First-principles data

compound, symmetry, method, remark, result
Co3 Ni4 Ru1 Si4, No. 6, r2SCAN+rVV10, "doubtful: the cells may be in different spin or electronic states, so their differences needn't come from the stated change", density of states within about 0.4 eV of the Fermi level 0.465 states/eV per atom
Au4 In2 La1, No. 139, DFT-HSE06, -, volume 21 Å³/atom